Computed values

## Cs<sub>2</sub>Zr<sub>9</sub>C<sub>6</sub>Bi<sub>2</sub>Te<sub>2</sub> (R-3)
DFT (r2SCAN) results
bulk elastic modulus: 47 GPa

## Co39Ni40 (I4/m)
DFT (r2SCAN) results
bulk elastic modulus: 218 GPa

## Cr<sub>2</sub>WMo<sub>2</sub>O<sub>12</sub> (Pbcn)
DFT (r2SCAN) results
bulk elastic modulus: 45 GPa

## Zr<sub>2</sub>Re<sub>7</sub>N<sub>14</sub> (C222<sub>1</sub>)
DFT (PBEsol) results
bulk elastic modulus: 226 GPa

## Ti<sub>3</sub>O<sub>4</sub> (P1)
r²SCAN+U results
bulk elastic modulus: 142 GPa

## LaPrHo<sub>2</sub>Sb<sub>2</sub>Se<sub>2</sub> (I4/mmm)
DFT (r2SCAN) results
bulk elastic modulus: 70 GPa

## Tl<sub>2</sub>Si<sub>2</sub>O<sub>7</sub> (C2/m)
DFT (r2SCAN) results
bulk elastic modulus: 143 GPa

## NiMnAl<sub>2</sub>O<sub>6</sub> (R3)
r²SCAN+U results
bulk elastic modulus: 235 GPa

## Ba<sub>3</sub>Mg<sub>2</sub>Sn<sub>3</sub> (Cmcm)
DFT (r2SCAN) results
bulk elastic modulus: 32 GPa

## Sc<sub>2</sub>Sn<sub>3</sub>Bi (I4<sub>1</sub>/amd)
DFT (r2SCAN) results
bulk elastic modulus: 66 GPa

## K2TlBiSe3 (P213)
r²SCAN+rVV10 results
bulk elastic modulus: 17 GPa

## Hg<sub>2</sub>SiSe<sub>4</sub> (I-4)
DFT (r2SCAN) results
bulk elastic modulus: 35 GPa